According to AM05, monoclinic potassium disilicate [Cc] has a lattice parameter a of 16.748 Å, a cell length b of 11.325 Å, a c of 10.066 Å and a unit-cell angle β of 116.80 deg.